According to r²SCAN, La3Pd4Zn4 (space group Immm) has a net spin moment of 0.00 μB per atom.
According to r2SCAN+rVV10, SrAg3As2 (space group C2/m) has a net spin moment of 0.00 μB per atom.
According to r²SCAN, NaPtCu (space group Imma) has a net spin moment of 0.00 μB per atom.
According to r²SCAN, Fe3Ir4 (space group I4/mmm) (remark: the magnetic order is undecided) has a net spin moment of 0.40 μB per atom.
According to r²SCAN, vasilite (Pd16S7) has a net spin moment of 0.00 μB per atom.
According to r²SCAN, Zr3Al3N (space group Fd-3m) has a net spin moment of 0.00 μB per atom.
According to r²SCAN, Ti11O18 (space group P1) (remark: the magnetic order is undecided) has a net spin moment of 0.01 μB per atom.
At the GGA-PBEsol level, HfZn2Al (space group P4/mmm) shows a net spin moment of 0.00 μB per atom.
According to r²SCAN, Os7B3 (space group P6_3mc) has a net spin moment of 0.00 μB per atom.
At the r²SCAN level, Ba2LaBiO6 (space group C2/m) shows a net spin moment of 0.00 μB per atom.
According to r2SCAN+rVV10, Sr6In2O (space group Fm-3m) (remark: the magnetic order is undecided) has a net spin moment of 0.06 μB per atom.
At the r²SCAN level, Sc2O2(SO3) (space group P2_1/c) shows a net spin moment of 0.00 μB per atom.